First-principles data

According to transition-state theory on ωB97M-V//PBE0-D3(BJ), the gas-phase reaction PdCp(allyl) + HF → PdCpF + propene (remark: not checked against measurements; the saddle lies below the separated products; unsure, as CCSD(T) disagrees; a ground state's spin is unsure; the products need a change of spin; the barrier from the reactants' complex may be much higher) has a log10 of the rate per molecule in s⁻¹ under 100 Pa of the co-reactant (200 °C) of -6.3, a log10 of the rate per molecule in s⁻¹ under 100 Pa of the co-reactant (300 °C) of -4.7 and a log10 of the rate per molecule in s⁻¹ under 100 Pa of the co-reactant (400 °C) of -3.5.
At the transition-state theory on PBE0-D3(BJ) level, the gas-phase reaction MoCpH(CO)3 + NH3 → MoCp(NH2)(CO)3 + H2 (remark: not checked against measurements; the barrier from the reactants' complex may be much higher) shows a log10 of the rate per molecule in s⁻¹ under 100 Pa of the co-reactant (200 °C) of -28.3, a log10 of the rate per molecule in s⁻¹ under 100 Pa of the co-reactant (300 °C) of -22.9 and a log10 of the rate per molecule in s⁻¹ under 100 Pa of the co-reactant (400 °C) of -19.1.